amorphous mixed oxide of indium, gallium and zinc in the atomic proportions 3:1:2, In atom (bonded to 4 O at 2.05 to 2.15 Å), defect-free, quenched sample 1; DFT (r2SCAN) (remark: such values missed their lab check, which had only other elements; a learned potential made the glass; the sign means little, as η is near 1); quadrupole coupling C_Q of ¹¹⁵In 266 MHz; field-gradient asymmetry η 0.95
amorphous InGaZnO₄ (a-InGaZnO₄), In atom (bonded to 6 O; 3.76 Å from the defect) at interstitial H (charge -1; as a hydroxyl; nearest metals In at 2.6 Å, Zn at 2.6 Å, Ga at 2.7 Å, Ga at 2.8 Å and In at 3.0 Å); HSE06 on r2SCAN geometries (remark: such values missed their lab check, which had only other elements; a learned potential made the glass; metals trap two of the electrons, and in HSE06 such forms are almost never as stable as charge +1; includes a lasting rearrangement of the glass; the sign means little, as η is near 1); quadrupole coupling C_Q of ¹¹⁵In -142 MHz
amorphous mixed oxide of indium, gallium and zinc in the atomic proportions 2:1:1, In atom (bonded to 6 O; 2.56 Å from the defect) at an O vacancy (charge +2; the missing O was bonded to 3 In and 1 Zn; nearest metals In at 2.2 Å, In at 2.6 Å, Zn at 2.7 Å, In at 2.7 Å and In at 3.3 Å); LAK on r2SCAN geometries (remark: such values missed their lab check, which had only other elements; a learned potential made the glass; includes a lasting rearrangement of the glass); quadrupole coupling C_Q of ¹¹⁵In 254 MHz
amorphous In-Ga-Zn oxide (In:Ga:Zn = 4:1:1), In atom (bonded to 5 O; 2.74 Å from the defect) at interstitial H (charge -1; as a hydroxyl; nearest metals Ga at 2.3 Å, In at 2.4 Å, In at 2.6 Å, Zn at 2.7 Å and In at 2.7 Å); LAK on r2SCAN geometries (remark: such values missed their lab check, which had only other elements; a learned potential made the glass; metals trap two of the electrons, and in HSE06 such forms are almost never as stable as charge +1); quadrupole coupling C_Q of ¹¹⁵In -200 MHz
amorphous In-Ga-Zn oxide (In:Ga:Zn = 4:2:3), In atom (bonded to 5 O; to 6 O without the defect; 2.31 Å from the defect) at an O vacancy (charge 0; the missing O was bonded to 2 In and 1 Ga; nearest metals Ga at 1.4 Å, In at 1.8 Å, In at 2.3 Å, Zn at 2.7 Å and Zn at 3.4 Å); HSE06 on r2SCAN geometries (remark: such values missed their lab check, which had only other elements; a learned potential made the glass); quadrupole coupling C_Q of ¹¹⁵In 230 MHz
a-In-Zn-O (cation ratio In:Zn = 2:1), In atom (bonded to 5 O; 3.61 Å from the defect) at interstitial H (charge +1; as a hydroxyl; nearest metals Zn at 2.7 Å, In at 2.7 Å, In at 2.9 Å, Zn at 3.0 Å and In at 3.2 Å); DFT (r2SCAN) (remark: such values missed their lab check, which had only other elements; a learned potential made the glass); quadrupole coupling C_Q of ¹¹⁵In -161 MHz; field-gradient asymmetry η 0.37
amorphous mixed oxide of indium, gallium and zinc in the atomic proportions 10:1:1, In atom (bonded to 5 O at 2.06 to 2.24 Å), defect-free, quenched sample 3; HSE06 on r2SCAN geometries (remark: such values missed their lab check, which had only other elements; a learned potential made the glass); quadrupole coupling C_Q of ¹¹⁵In -268 MHz
amorphous In-Ga-Zn oxide (In:Ga:Zn = 2:1:2), In atom (bonded to 6 O; to 5 O without the defect; 3.87 Å from the defect) at interstitial H (charge -1; as H on metal; nearest metals Zn at 1.6 Å, In at 2.1 Å, Zn at 2.5 Å, Ga at 2.5 Å and Zn at 3.2 Å); LAK on r2SCAN geometries (remark: such values missed their lab check, which had only other elements; a learned potential made the glass; usually not the lowest form at this charge; includes a lasting rearrangement of the glass); quadrupole coupling C_Q of ¹¹⁵In 163 MHz